First-principles data

ScHfN (P-6m2, #187), at 5 GPa by GGA-PBEsol → N(E) within ~0.2 eV of EF 0.362 states/eV per atom
gamma-TiCu, +1.5% shear strain between [001] and [100] by r²SCAN → mean NN distance 2.566 Å, distance from copper to the closest atom in its first coordination shell 2.524 Å, longest Cu bond length in the first coordination shell 2.718 Å
delta-Ni2Al3 by r²SCAN → B0 146 GPa
GeSi11 (P31m, #157) by HSE → theoretical bandgap 0.98 eV
Zr5SSe9 (P3m1) by r2SCAN+D3(BJ) → theoretical bandgap 0.65 eV
LiH3N3C3S3Cl (R3m, #160) by GGA-PBEsol → lowest zone-centre optic mode frequency (negative when imaginary) -82.12 cm⁻¹, average electronic part of the relative permittivity 3.666, zero-frequency electronic refractive index (directional average) 1.915
LiAgCu4Ga2S8 (Amm2, #38), +1% biaxial strain in the (010) plane by r²SCAN → a 7.712 Å, unit-cell parameter b 7.565 Å, length of lattice vector c 10.44 Å, density ρ 4.171 g/cm³, mean NN distance 2.286 Å, distance from gallium to the closest atom in its first coordination shell 2.266 Å
BiGaCl6 (R-3, #148) by GGA-PBEsol (remark: without LO-TO splitting) → highest phonon wavenumber at q = 0 (without LO–TO splitting) 306 cm⁻¹
Mg2Cd3SSe4 (Imm2) by GGA-PBEsol → electron effective mass m* 0.13 m_0
A15 Nb3Pt (Pm-3n), -1% biaxial strain in the (110) plane by HSE12s → N(E) within ~0.2 eV of EF 1.015 states/eV per atom, energy relative to the unstrained structure 3.982 meV per atom, average in-plane stress (tensile positive) -3.720 GPa
MgTaNi2 (P4/mmm) by HSEsol → N(E) within ~0.2 eV of EF 0.285 states/eV per atom, average vF 6.247 10⁵ m/s
Au2GaSe3 (Cc, #9) by PBEsol+D3(BJ) (remark: doubtful: it includes the strain energy of another functional's geometry) → E_f -0.07 eV atom⁻¹